Q: What does GGA-PBEsol give for Cu2HgSiS4 (space group Pc)?
A: The electron effective mass is 0.14 m_0.

Task: estimate the BEEF-vdW result for SrPtSO6 (space group P312) (remark: doubtful).
Answer: electron effective mass 3.05 m_0

Task: estimate the GGA-PBEsol result for Li₃NbSe₃Te (space group #160).
Answer: electron effective mass 1.51 m_0

Q: What does rVV10 give for HfPt3S6Se2 (space group P3m1) (remark: doubtful: the gap is so narrow that the bands may be inverted)?
A: The electron effective mass is 0.64 m_0.

Q: What does r²SCAN give for SrCdSn2O6 (space group R3)?
A: The electron effective mass is 0.24 m_0.

Task: estimate the r²SCAN result for LaSb₂O₄I (space group #123).
Answer: electron effective mass 0.21 m_0

Task: estimate the r²SCAN result for Li₂MgBr₂Cl₂ (space group #65).
Answer: electron effective mass 0.35 m_0

Q: What does LDA give for PSeCl (space group #156)?
A: The electron effective mass is 0.29 m_0.

Task: estimate the r²SCAN+rVV10 result for Sn₆SiS₈ (space group #216).
Answer: electron effective mass 0.40 m_0

Q: What does r²SCAN give for In₅P₂As₃ (space group #119)?
A: The electron effective mass is 0.03 m_0.

Q: What does v2-sregTM give for Mg₂AgAlS₄ (space group #121)?
A: The electron effective mass is 0.26 m_0.

Q: What does GGA-PBEsol give for Ba₂PdSe (space group #166) (remark: doubtful)?
A: The electron effective mass is 0.26 m_0.

Task: estimate the PBEsol+D3 result for In₃AlS₆ (space group #146).
Answer: electron effective mass 0.11 m_0

Q: What does SCAN+rVV10 give for Sc₂Si₂Se₇ (space group #12)?
A: The electron effective mass is 0.32 m_0.

Task: estimate the r²SCAN result for Pb₃CdSn₂S₆ (space group #38) (remark: doubtful: the gap is so narrow that the bands may be inverted).
Answer: electron effective mass 0.34 m_0

Task: estimate the r²SCAN+D3(BJ) result for CsRbK₂OI₂ (space group #107).
Answer: electron effective mass 0.36 m_0